compound & symmetry & system & method & E_form [eV/atom] & measured \\
\hline
beta-platinum(II) bromide & - & - & r2SCAN+rVV10 & -0.26 & PtBr2 (phase not stated): formation enthalpy = -82 kJ/mol (298 K) \\
Ce2ScCo6 & P-3m1 & no spin & PBE & -0.26 & - \\
Ce3V2N7 & I4/mmm, No. 139 & - & r²SCAN & -1.40 & - \\
K6Ir2O7 & C2/m, No. 12 & - & r²SCAN & -1.36 & - \\
CsLuI2Cl2 & P2/c, No. 13 & - & r2SCAN+rVV10 & -2.10 & - \\
YbZrO3 & R-3, No. 148 & - & r²SCAN & -3.54 & - \\
O1-cobalt dioxide & - & - & r2SCAN+U+rVV10 & -0.81 & - \\
polar orthorhombic hafnium oxide & Pca21, No. 29 & - & PBE & -3.43 & HfO2 (phase not stated): formation enthalpy = -271.5 kcal/mol (298 K) \\
pyrite-type iridium oxide & - & - & PBE & -0.69 & IrO2 (P42/mnm): formation enthalpy = -249.4 kJ/mol \\
Mg5Ag & Amm2, No. 38 & - & r²SCAN & -0.05 & - \\
Fe3TiO6 & P-1, No. 2 & - & r2SCAN+U & -2.07 & - \\
HgCdAsI & P2/m, No. 10 & - & r2SCAN+rVV10 & -0.30 & - \\
NiMnO3 & R3c, No. 161 & - & r2SCAN+U & -1.58 & - \\
cesium pentafluoroaluminate & P-6m2, No. 187 & - & r²SCAN & -3.45 & - \\
CoPd3 & Pm-3m & - & PBE & 0.05 & - \\
Cr2F7 & C2/c, No. 15 & - & r2SCAN+U & -2.78 & - \\
RbBa3O3 & I4/mmm, No. 139 & - & r²SCAN & -2.26 & - \\
Rb3Tl2Gd3O8 & R3m, No. 160 & - & PBE & -2.11 & - \\
lithium thioindate & R32, No. 155 & - & PBE & -0.87 & - \\
BeCN2 & P41212, No. 92 & - & PBE & -0.37 & - \\
Fr2MgSnTe4 & Fddd, No. 70 & - & r2SCAN+rVV10 & -0.88 & - \\
Sr2MgMn2P2O2 & I4/mmm, No. 139 & - & r2SCANh & -1.90 & - \\
chromium antimonate & I41md, No. 109 & - & r²SCAN & -1.96 & - \\
Re2Be3Si & P63/mmc, No. 194 & - & r²SCAN & -0.25 & - \\